non-crystalline In–Ga–Zn oxide with [In]:[Ga]:[Zn] = 1:1:4, Zn atom (bonded to 4 O; 3.85 Å from the defect) at interstitial H (charge -1; as H on metal; nearest metals Ga at 1.6 Å, In at 2.2 Å, Zn at 2.5 Å, In at 3.4 Å and Ga at 3.5 Å) | DFT (r2SCAN) (remark: such values missed their lab check; a learned potential made the glass; usually not the lowest form at this charge; includes a lasting rearrangement of the glass; the sign means little, as η is near 1) | ⁶⁷Zn C_Q -18.5 MHz | asymmetry parameter of the nuclear quadrupole interaction 0.94
non-crystalline In–Ga–Zn oxide with [In]:[Ga]:[Zn] = 2:2:1, Zn atom (bonded to 4 O at 1.92 to 2.13 Å), quenched sample no. 8, free of defects | HSE06 on r2SCAN geometries (remark: such values missed their lab check; a learned potential made the glass) | ⁶⁷Zn C_Q 29.7 MHz
non-crystalline In–Ga–Zn oxide with [In]:[Ga]:[Zn] = 3:1:2, Zn atom (bonded to 4 O at 1.94 to 2.02 Å), quenched sample no. 5, free of defects | r2SCAN with semicore states (remark: such values missed their lab check; a learned potential made the glass) | ⁶⁷Zn C_Q 25.2 MHz
amorphous InGaZnO4, Zn atom (bonded to 4 O; 2.91 Å from the defect) at interstitial H (charge -1; as H on metal; nearest metals Ga at 1.7 Å, Zn at 1.8 Å, Ga at 2.9 Å, Zn at 2.9 Å and Ga at 3.2 Å) | HSE06 on r2SCAN geometries (remark: such values missed their lab check; a learned potential made the glass; usually not the lowest form at this charge) | ⁶⁷Zn C_Q -24.3 MHz
a-InZnO (In:Zn = 5:1), Zn atom (neighbours O at 2.01, 2.09 and 2.13 Å; H at 1.76 and 1.85 Å; nearest metal Zn at 2.88 Å; 1.74 Å from the defect) at an O vacancy holding two H (charge 0; as two H on metals; the missing O was bonded to 4 In and 1 Zn; nearest metals Zn at 1.7 Å, In at 2.4 Å, In at 2.6 Å, In at 2.7 Å and In at 2.7 Å) | LAK on r2SCAN geometries (remark: such values missed their lab check; a learned potential made the glass) | ⁶⁷Zn C_Q -15.2 MHz | asymmetry parameter of the nuclear quadrupole interaction 0.71
a-InZnO (In:Zn = 1:1), Zn atom (bonded to 4 O; 3.77 Å from the defect) at an O vacancy holding one H (charge +1; as H on metal; the missing O was bonded to 1 In and 3 Zn; nearest metals Zn at 1.9 Å, In at 1.9 Å, Zn at 2.1 Å, Zn at 2.6 Å and Zn at 3.3 Å) | LAK on r2SCAN geometries (remark: such values missed their lab check; a learned potential made the glass) | ⁶⁷Zn C_Q -17.3 MHz
non-crystalline In–Ga–Zn oxide with [In]:[Ga]:[Zn] = 1:3:6, Zn atom (bonded to 4 O; 3.89 Å from the defect) at an O vacancy holding two H (charge +2; as one H on metal and a hydroxyl; the missing O was bonded to 1 Ga and 3 Zn; nearest metals Ga at 1.7 Å, Zn at 2.0 Å, Zn at 2.1 Å, Zn at 2.4 Å and Ga at 3.3 Å) | HSE06 on r2SCAN geometries (remark: such values missed their lab check; a learned potential made the glass; includes a lasting rearrangement of the glass; the sign means little, as η is near 1) | ⁶⁷Zn C_Q -20.2 MHz
a-InZnO (In:Zn = 1:3), Zn atom (bonded to 4 O and 1 H; to 5 O without the defect; 1.86 Å from the defect) at interstitial H (charge -1; as H on metal; nearest metals Zn at 1.6 Å, Zn at 1.9 Å, In at 2.9 Å, Zn at 3.0 Å and Zn at 3.0 Å) | DFT (r2SCAN) (remark: such values missed their lab check; a learned potential made the glass; usually not the lowest form at this charge) | ⁶⁷Zn C_Q -3.6 MHz | asymmetry parameter of the nuclear quadrupole interaction 0.17
non-crystalline In–Ga–Zn oxide with [In]:[Ga]:[Zn] = 2:1:3, Zn atom (bonded to 5 O; to 6 O without the defect; 2.62 Å from the defect) at an O vacancy (charge 0; the missing O was bonded to 1 In, 1 Ga and 2 Zn; nearest metals Ga at 1.7 Å, In at 1.9 Å, Zn at 2.0 Å, Zn at 2.6 Å and Ga at 2.8 Å) | LAK on r2SCAN geometries (remark: such values missed their lab check; a learned potential made the glass; it may ionize in a larger cell) | ⁶⁷Zn C_Q 20.8 MHz
a-GaZnO (Ga:Zn = 1:5), Zn atom (bonded to 4 O; to 5 O without the defect; 2.76 Å from the defect) at an O vacancy holding one H (charge +1; as H on metal; the missing O was bonded to 4 Zn; nearest metals Zn at 1.7 Å, Zn at 2.1 Å, Zn at 2.8 Å, Zn at 3.2 Å and Zn at 3.6 Å) | DFT (r2SCAN) (remark: such values missed their lab check; a learned potential made the glass; includes a lasting rearrangement of the glass) | ⁶⁷Zn C_Q 21.2 MHz | asymmetry parameter of the nuclear quadrupole interaction 0.49
a-InZnO (In:Zn = 1:2), Zn atom (bonded to 5 O; 3.51 Å from the defect) at interstitial H (charge +1; as a hydroxyl; nearest metals Zn at 2.5 Å, In at 2.5 Å, In at 2.7 Å, In at 2.7 Å and In at 2.8 Å) | HSE06 on r2SCAN geometries (remark: such values missed their lab check; a learned potential made the glass) | ⁶⁷Zn C_Q 8.0 MHz
non-crystalline In–Ga–Zn oxide with [In]:[Ga]:[Zn] = 3:2:1, Zn atom (bonded to 4 O; 2.36 Å from the defect) at an O vacancy holding one H (charge -1; as H on metal; the missing O was bonded to 2 In, 1 Ga and 1 Zn; nearest metals Ga at 2.1 Å, In at 2.1 Å, Zn at 2.4 Å, In at 2.5 Å and In at 3.6 Å) | HSE06 on r2SCAN geometries (remark: such values missed their lab check; a learned potential made the glass; metals trap two of the electrons, and in HSE06 such forms are almost never as stable as charge +1; includes a lasting rearrangement of the glass) | ⁶⁷Zn C_Q 18.5 MHz
non-crystalline In–Ga–Zn oxide with [In]:[Ga]:[Zn] = 1:3:2, Zn atom (bonded to 4 O at 1.93 to 1.94 Å), quenched sample no. 5, free of defects | DFT (r2SCAN) (remark: such values missed their lab check; a learned potential made the glass) | ⁶⁷Zn C_Q 11.7 MHz | asymmetry parameter of the nuclear quadrupole interaction 0.59
non-crystalline In–Ga–Zn oxide with [In]:[Ga]:[Zn] = 4:2:3, Zn atom (bonded to 5 O; 3.11 Å from the defect) at an O vacancy (charge 0; the missing O was bonded to 3 In and 1 Zn; nearest metals In at 1.7 Å, In at 2.1 Å, Zn at 2.4 Å, In at 2.7 Å and Zn at 3.1 Å) | LAK on r2SCAN geometries (remark: such values missed their lab check; a learned potential made the glass; it may ionize in a larger cell) | ⁶⁷Zn C_Q -13.4 MHz
amorphous Ga-Zn oxide (Ga:Zn = 1:2), Zn atom (bonded to 4 O; 3.97 Å from the defect) at interstitial H (charge -1; as H on metal; nearest metals Zn at 1.7 Å, Zn at 1.7 Å, Zn at 2.8 Å, Ga at 2.8 Å and Zn at 3.1 Å) | DFT (r2SCAN) (remark: such values missed their lab check; a learned potential made the glass; usually not the lowest form at this charge) | ⁶⁷Zn C_Q -22.4 MHz | asymmetry parameter of the nuclear quadrupole interaction 0.54
non-crystalline In–Ga–Zn oxide with [In]:[Ga]:[Zn] = 5:1:6, Zn atom (bonded to 4 O; 3.81 Å from the defect) at an O vacancy (charge +2; the missing O was bonded to 1 In, 1 Ga and 2 Zn; nearest metals Zn at 2.0 Å, Ga at 2.1 Å, In at 2.3 Å, Zn at 2.8 Å and Zn at 3.0 Å) | HSE06 on r2SCAN geometries (remark: such values missed their lab check; a learned potential made the glass; the sign means little, as η is near 1) | ⁶⁷Zn C_Q -22.5 MHz
amorphous In-Zn oxide (In:Zn = 1:5), Zn atom (bonded to 4 O; 3.85 Å from the defect) at interstitial H (charge -1; as a hydroxyl; nearest metals Zn at 2.3 Å, Zn at 2.4 Å, Zn at 2.4 Å, Zn at 2.5 Å and In at 2.8 Å) | DFT (r2SCAN) (remark: such values missed their lab check; a learned potential made the glass; it may ionize in a larger cell; metals trap two of the electrons, and in HSE06 such forms are almost never as stable as charge +1) | ⁶⁷Zn C_Q -20.0 MHz | asymmetry parameter of the nuclear quadrupole interaction 0.89
non-crystalline In–Ga–Zn oxide with [In]:[Ga]:[Zn] = 2:1:2, Zn atom (bonded to 4 O at 1.90 to 2.07 Å), quenched sample no. 4, free of defects | DFT (r2SCAN) (remark: such values missed their lab check; a learned potential made the glass) | ⁶⁷Zn C_Q -23.7 MHz | asymmetry parameter of the nuclear quadrupole interaction 0.32
non-crystalline In–Ga–Zn oxide with [In]:[Ga]:[Zn] = 1:1:2, Zn atom (bonded to 4 O; 3.83 Å from the defect) at interstitial H (charge -1; as a hydroxyl; nearest metals Zn at 2.3 Å, In at 2.5 Å, In at 2.8 Å, Zn at 2.8 Å and Ga at 3.1 Å) | DFT (r2SCAN) (remark: such values missed their lab check; a learned potential made the glass; it may ionize in a larger cell; metals trap two of the electrons, and in HSE06 such forms are almost never as stable as charge +1; includes a lasting rearrangement of the glass) | ⁶⁷Zn C_Q 22.9 MHz | asymmetry parameter of the nuclear quadrupole interaction 0.16
amorphous Ga-Zn oxide (Ga:Zn = 5:1), Zn atom (bonded to 4 O; 3.23 Å from the defect) at an O vacancy holding one H (charge +1; as H on metal; the missing O was bonded to 3 Ga; nearest metals Ga at 1.8 Å, Ga at 2.0 Å, Ga at 2.0 Å, Zn at 3.2 Å and Ga at 3.4 Å) | LAK on r2SCAN geometries (remark: such values missed their lab check; a learned potential made the glass; includes a lasting rearrangement of the glass) | ⁶⁷Zn C_Q 18.4 MHz
non-crystalline In–Ga–Zn oxide with [In]:[Ga]:[Zn] = 2:1:1, Zn atom (neighbours O at 1.96, 2.00, 2.07, 2.14 and 2.15 Å; nearest metal In at 2.96 Å; 2.23 Å from the defect) at an O vacancy (charge +2; the missing O was bonded to 2 In, 1 Ga and 1 Zn; nearest metals Zn at 2.2 Å, Ga at 2.4 Å, In at 2.4 Å, In at 2.6 Å and Zn at 3.5 Å) | LAK on r2SCAN geometries (remark: such values missed their lab check; a learned potential made the glass) | ⁶⁷Zn C_Q 20.6 MHz | asymmetry parameter of the nuclear quadrupole interaction 0.80
non-crystalline In–Ga–Zn oxide with [In]:[Ga]:[Zn] = 10:1:1, Zn atom (bonded to 4 O; 3.41 Å from the defect) at an O vacancy (charge +2; the missing O was bonded to 4 In; nearest metals In at 2.1 Å, In at 2.4 Å, In at 2.6 Å, In at 2.6 Å and Zn at 3.4 Å) | HSE06 on r2SCAN geometries (remark: such values missed their lab check; a learned potential made the glass; the sign means little, as η is near 1) | ⁶⁷Zn C_Q -26.2 MHz
a-GaZnO (Ga:Zn = 2:1), Zn atom (bonded to 4 O; 2.94 Å from the defect) at interstitial H (charge -1; as a hydroxyl; nearest metals Ga at 2.4 Å, Zn at 2.4 Å, Ga at 2.7 Å, Ga at 2.9 Å and Ga at 2.9 Å) | LAK on r2SCAN geometries (remark: such values missed their lab check; a learned potential made the glass; metals trap two of the electrons, and in HSE06 such forms are almost never as stable as charge +1; includes a lasting rearrangement of the glass) | ⁶⁷Zn C_Q 33.9 MHz
amorphous In-Ga-Zn oxide (In:Ga:Zn = 5:1:3), Zn atom (neighbours O at 1.93, 1.94 and 2.02 Å; H at 1.65 Å; nearest metal Zn at 2.99 Å; 1.65 Å from the defect) at an O vacancy holding one H (charge -1; as H on metal; the missing O was bonded to 1 Ga and 2 Zn; nearest metals Zn at 2.0 Å, Zn at 2.0 Å, Ga at 2.1 Å, In at 2.6 Å and Ga at 3.3 Å) | HSE06 on r2SCAN geometries (remark: such values missed their lab check; a learned potential made the glass; metals trap two of the electrons, and in HSE06 such forms are almost never as stable as charge +1) | ⁶⁷Zn C_Q -19.1 MHz | asymmetry parameter of the nuclear quadrupole interaction 0.55